Calculated properties

Within r2SCAN with HSE06 band edges, N on O's site in LiNbO3-type ZnTiO3 (space group R3c) is found to have an acceptor ionization energy (0/-) of 1.67 eV and a (0/-) defect level below the bottom of the conduction band of 2.90 eV.
Antisite Ga on the Sr sublattice in Sr3Ga2P4 (strontium gallium phosphide) (space group C2/c, monoclinic) (8f (0.12, 0.37, 0.54)) was studied in hybrid DFT (HSE06), where its (+/-) defect level above the top of the valence band equals 0.55 eV and its (+/-) defect level below the bottom of the conduction band equals 1.23 eV.